First-principles data

unsupported 6-cation-layer HfO2 (100) slab cleaved from the monoclinic P21/c phase, with 1 H2O taken up on each face per 27 Å² cell | HSE06 on r2SCAN+rVV10 geometries (remark: this method missed its lab check; sensitive to the arrangement of H; the k-mesh can miss a band edge) | ionisation energy (from the bulk band edge, mean of both faces) 7.70 eV
substrate-free ZrO2 film with a thickness of 8 cation layers, cut parallel to the (011) plane of the polar Pca21 crystal, polar axis c, with 1 HF taken up on each face per 38 Å² cell | r2SCAN+rVV10 (remark: the same calculation in HSE06 missed its lab check; it may have no barrier to the lower form; sensitive to the arrangement of H; only metastable; the k-mesh can miss a band edge) | ionisation energy (from the bulk band edge, polarization's positive face) 7.03 eV | ionisation energy (from the bulk band edge, polarization's negative face) 8.83 eV